Simulation summary

Q: What does r2SCAN + a Boltzmann size-effect model give for B19 MoIr [Pmma] ((011) top surface, current along [100], single crystal with fully diffuse surfaces) (remark: not checked against measurements; its bulk resistivity comes from a calculation that missed its lab check; the phonons aren't converged)?
A: The thin-film resistivity at 295 K and 5 nm thickness is 17.2 μΩ-cm, the thin-film resistivity at 295 K and 10 nm thickness is 14.3 μΩ-cm and the thin-film resistivity at 295 K and 20 nm thickness is 12.7 μΩ-cm.

Task: estimate the r2SCAN + a Boltzmann size-effect model result for orthorhombic IrZr [Cmcm] (orientation-averaged, single crystal, diffuse surface scattering (p = 0)) (remark: not checked against measurements; its bulk resistivity comes from a calculation that missed its lab check).
Answer: thin-film resistivity at 295 K and 5 nm thickness 48.7 μΩ-cm, thin-film resistivity at 295 K and 10 nm thickness 35.6 μΩ-cm, thin-film resistivity at 295 K and 20 nm thickness 28.4 μΩ-cm and thin-film resistivity at 295 K and 50 nm thickness 23.9 μΩ-cm

Task: estimate the r2SCAN + a Boltzmann size-effect model result for hexagonal InPdLu [P-62m] (single-crystalline, (0001) top surface, in-plane current with I ⟂ [11-20], specularity parameter p = 0 at all surfaces) (remark: not checked against measurements; its bulk resistivity comes from a calculation that missed its lab check; the phonons aren't converged).
Answer: thin-film resistivity at 295 K and 5 nm thickness 66.5 μΩ-cm, thin-film resistivity at 295 K and 10 nm thickness 61.4 μΩ-cm and thin-film resistivity at 295 K and 20 nm thickness 58.7 μΩ-cm

Q: What does r2SCAN + a Boltzmann size-effect model give for hexagonal Cu2La [P6/mmm] (single-crystalline, (11-20) top surface, in-plane current with I ⟂ [0001], specularity parameter p = 0 at all surfaces) (remark: not checked against measurements; its bulk resistivity comes from a calculation that missed its lab check)?
A: The thin-film resistivity at 295 K and 5 nm thickness is 28.3 μΩ-cm, the thin-film resistivity at 295 K and 10 nm thickness is 22.1 μΩ-cm and the thin-film resistivity at 295 K and 20 nm thickness is 19.1 μΩ-cm.

Task: estimate the r2SCAN + a Boltzmann size-effect model result for C49 HfSi2 (single-crystalline, (100) top surface, I ∥ [001], specularity parameter p = 0 at all surfaces) (remark: not checked against measurements; its bulk resistivity comes from a calculation that missed its lab check).
Answer: thin-film resistivity at 295 K and 5 nm thickness 28.5 μΩ-cm, thin-film resistivity at 295 K and 10 nm thickness 20.7 μΩ-cm and thin-film resistivity at 295 K and 20 nm thickness 16.3 μΩ-cm

Q: What does r2SCAN + a Boltzmann size-effect model give for Heusler Ga2RhLi (single-crystalline, (111) top surface, in-plane current with I ⟂ [10-1], specularity parameter p = 0 at all surfaces) (remark: not checked against measurements; its bulk resistivity comes from a calculation that missed its lab check)?
A: The thin-film resistivity at 295 K and 5 nm thickness is 24.7 μΩ-cm, the thin-film resistivity at 295 K and 10 nm thickness is 20.3 μΩ-cm and the thin-film resistivity at 295 K and 20 nm thickness is 18.3 μΩ-cm.

Task: estimate the r2SCAN + a Boltzmann size-effect model result for orthorhombic LuSi [Cmcm] (single-crystalline, (100) top surface, I ∥ [001], specularity parameter p = 0 at all surfaces) (remark: not checked against measurements; its bulk resistivity comes from a calculation that missed its lab check).
Answer: thin-film resistivity at 295 K and 5 nm thickness 12.3 μΩ-cm, thin-film resistivity at 295 K and 10 nm thickness 10.7 μΩ-cm and thin-film resistivity at 295 K and 20 nm thickness 9.92 μΩ-cm

Q: What does r2SCAN + a Boltzmann size-effect model give for L21 GaNi2Sc (single-crystalline, (110) top surface, in-plane current with I ⟂ [1-10], specularity parameter p = 0 at all surfaces) (remark: not checked against measurements; its bulk resistivity comes from a calculation that missed its lab check)?
A: The thin-film resistivity at 295 K and 5 nm thickness is 27.1 μΩ-cm, the thin-film resistivity at 295 K and 10 nm thickness is 24.5 μΩ-cm and the thin-film resistivity at 295 K and 20 nm thickness is 23.1 μΩ-cm.

Task: estimate the r2SCAN+SOC + a Boltzmann size-effect model result for tetragonal Ru2MgSc3 [P4/mmm] (orientation-averaged, single crystal, diffuse surface scattering (p = 0)) (remark: not checked against measurements; its bulk resistivity comes from a calculation that missed its lab check).
Answer: thin-film resistivity at 295 K and 5 nm thickness 25.6 μΩ-cm, thin-film resistivity at 295 K and 10 nm thickness 19.0 μΩ-cm, thin-film resistivity at 295 K and 20 nm thickness 15.5 μΩ-cm and thin-film resistivity at 295 K and 50 nm thickness 13.5 μΩ-cm

Q: What does r2SCAN + a Boltzmann size-effect model give for tetragonal Pd5MgP [P4/mmm] (single-crystalline, (111) top surface, I ∥ [1-10], specularity parameter p = 0 at all surfaces) (remark: not checked against measurements; its bulk resistivity comes from a calculation that missed its lab check)?
A: The thin-film resistivity at 295 K and 5 nm thickness is 38.8 μΩ-cm, the thin-film resistivity at 295 K and 10 nm thickness is 26.2 μΩ-cm and the thin-film resistivity at 295 K and 20 nm thickness is 19.3 μΩ-cm.

Q: What does r2SCAN + a Boltzmann size-effect model give for hcp Pb (single-crystalline, (11-20) top surface, I ∥ [0001], specularity parameter p = 0 at all surfaces) (remark: the phonons aren't converged; the lattice has imaginary phonons at 295 K in one or more functionals)?
A: The thin-film resistivity at 295 K and 5 nm thickness is 29.7 μΩ-cm, the thin-film resistivity at 295 K and 10 nm thickness is 27.3 μΩ-cm and the thin-film resistivity at 295 K and 20 nm thickness is 26.1 μΩ-cm.

Q: What does r2SCAN + a Boltzmann size-effect model give for NiAs-type SnCu [P6_3/mmc] (single-crystalline, (0001) top surface, in-plane current with I ⟂ [11-20], specularity parameter p = 0 at all surfaces) (remark: not checked against measurements; its bulk resistivity comes from a calculation that missed its lab check)?
A: The thin-film resistivity at 295 K and 5 nm thickness is 16.1 μΩ-cm, the thin-film resistivity at 295 K and 10 nm thickness is 10.9 μΩ-cm and the thin-film resistivity at 295 K and 20 nm thickness is 8.04 μΩ-cm.

Q: What does r2SCAN + a Boltzmann size-effect model give for CrB-type AlZr [Cmcm] (single-crystalline, (001) top surface, in-plane current with I ⟂ [100], specularity parameter p = 0 at all surfaces) (remark: not checked against measurements; its bulk resistivity comes from a calculation that missed its lab check)?
A: The thin-film resistivity at 295 K and 5 nm thickness is 68.6 μΩ-cm, the thin-film resistivity at 295 K and 10 nm thickness is 59.0 μΩ-cm and the thin-film resistivity at 295 K and 20 nm thickness is 54.2 μΩ-cm.

Task: estimate the PBEsol + a Boltzmann size-effect model result for Cd3In [Pm-3m] ((110) top surface, current along [001], single crystal with fully diffuse surfaces) (remark: not checked against measurements; its bulk resistivity comes from a calculation that missed its lab check; the lattice has imaginary phonons at 295 K in one or more functionals).
Answer: thin-film resistivity at 295 K and 5 nm thickness 16.0 μΩ-cm, thin-film resistivity at 295 K and 10 nm thickness 12.0 μΩ-cm and thin-film resistivity at 295 K and 20 nm thickness 9.87 μΩ-cm

Task: estimate the r2SCAN + a Boltzmann size-effect model result for tetragonal NiCaN [P4_2/mmc] (single-crystalline, (101) top surface, I ∥ [010], specularity parameter p = 0 at all surfaces) (remark: not checked against measurements; its bulk resistivity comes from a calculation that missed its lab check).
Answer: thin-film resistivity at 295 K and 5 nm thickness 5.59 μΩ-cm, thin-film resistivity at 295 K and 10 nm thickness 4.16 μΩ-cm and thin-film resistivity at 295 K and 20 nm thickness 3.42 μΩ-cm

Q: What does r2SCAN + a Boltzmann size-effect model give for tetragonal Ni2HfSi2 [I4/mmm] (orientation-averaged, single crystal, diffuse surface scattering (p = 0)) (remark: not checked against measurements; its bulk resistivity comes from a calculation that missed its lab check)?
A: The thin-film resistivity at 295 K and 5 nm thickness is 23.2 μΩ-cm, the thin-film resistivity at 295 K and 10 nm thickness is 18.2 μΩ-cm, the thin-film resistivity at 295 K and 20 nm thickness is 15.5 μΩ-cm and the thin-film resistivity at 295 K and 50 nm thickness is 13.9 μΩ-cm.

Q: What does r2SCAN + a Boltzmann size-effect model give for CsCl-type BeRh (single-crystalline, (001) top surface, in-plane current with I ⟂ [100], specularity parameter p = 0 at all surfaces) (remark: not checked against measurements; its bulk resistivity comes from a calculation that missed its lab check)?
A: The thin-film resistivity at 295 K and 5 nm thickness is 11.0 μΩ-cm, the thin-film resistivity at 295 K and 10 nm thickness is 8.51 μΩ-cm and the thin-film resistivity at 295 K and 20 nm thickness is 7.19 μΩ-cm.

Q: What does RPBE + a Boltzmann size-effect model give for Ni3Si [Pm-3m] (averaged over orientations, single crystal with fully diffuse surfaces) (remark: not checked against measurements; its bulk resistivity comes from a calculation that missed its lab check)?
A: The thin-film resistivity at 295 K and 5 nm thickness is 75.6 μΩ-cm, the thin-film resistivity at 295 K and 10 nm thickness is 60.2 μΩ-cm, the thin-film resistivity at 295 K and 20 nm thickness is 51.9 μΩ-cm and the thin-film resistivity at 295 K and 50 nm thickness is 46.7 μΩ-cm.

Q: What does r2SCAN+SOC + a Boltzmann size-effect model give for LiPd [P-6m2] (averaged over orientations, single crystal with fully diffuse surfaces) (remark: not checked against measurements; its bulk resistivity comes from a calculation that missed its lab check)?
A: The thin-film resistivity at 295 K and 5 nm thickness is 20.5 μΩ-cm, the thin-film resistivity at 295 K and 10 nm thickness is 13.2 μΩ-cm, the thin-film resistivity at 295 K and 20 nm thickness is 9.10 μΩ-cm and the thin-film resistivity at 295 K and 50 nm thickness is 6.36 μΩ-cm.

Task: estimate the r2SCAN + a Boltzmann size-effect model result for C15 Be2Cu (single-crystalline, (001) top surface, in-plane current with I ⟂ [110], specularity parameter p = 0 at all surfaces) (remark: not checked against measurements; its bulk resistivity comes from a calculation that missed its lab check).
Answer: thin-film resistivity at 295 K and 5 nm thickness 17.2 μΩ-cm, thin-film resistivity at 295 K and 10 nm thickness 11.4 μΩ-cm and thin-film resistivity at 295 K and 20 nm thickness 8.19 μΩ-cm

Q: What does r2SCAN + a Boltzmann size-effect model give for cubic Rh2P [Fm-3m] (single-crystalline, (111) top surface, I ∥ [10-1], specularity parameter p = 0 at all surfaces) (remark: not checked against measurements; its bulk resistivity comes from a calculation that missed its lab check)?
A: The thin-film resistivity at 295 K and 5 nm thickness is 12.0 μΩ-cm, the thin-film resistivity at 295 K and 10 nm thickness is 8.28 μΩ-cm and the thin-film resistivity at 295 K and 20 nm thickness is 6.14 μΩ-cm.

Task: estimate the r2SCAN + a Boltzmann size-effect model result for Rh2As [Fm-3m] ((111) top surface, current along [10-1], single crystal with fully diffuse surfaces) (remark: not checked against measurements; its bulk resistivity comes from a calculation that missed its lab check).
Answer: thin-film resistivity at 295 K and 5 nm thickness 13.2 μΩ-cm, thin-film resistivity at 295 K and 10 nm thickness 9.16 μΩ-cm and thin-film resistivity at 295 K and 20 nm thickness 6.85 μΩ-cm

Q: What does r2SCAN + a Boltzmann size-effect model give for C49 TiSi2 [Cmcm] (single-crystalline, (100) top surface, I ∥ [001], specularity parameter p = 0 at all surfaces) (remark: not checked against measurements; its bulk resistivity comes from a calculation that missed its lab check)?
A: The thin-film resistivity at 295 K and 5 nm thickness is 28.5 μΩ-cm, the thin-film resistivity at 295 K and 10 nm thickness is 21.3 μΩ-cm and the thin-film resistivity at 295 K and 20 nm thickness is 17.2 μΩ-cm.

Q: What does RPBE + a Boltzmann size-effect model give for L10 ZnPd [P4/mmm] (orientation-averaged, single crystal, diffuse surface scattering (p = 0)) (remark: not checked against measurements; its bulk resistivity comes from a calculation that missed its lab check)?
A: The thin-film resistivity at 295 K and 5 nm thickness is 16.3 μΩ-cm, the thin-film resistivity at 295 K and 10 nm thickness is 10.8 μΩ-cm, the thin-film resistivity at 295 K and 20 nm thickness is 7.75 μΩ-cm and the thin-film resistivity at 295 K and 50 nm thickness is 5.76 μΩ-cm.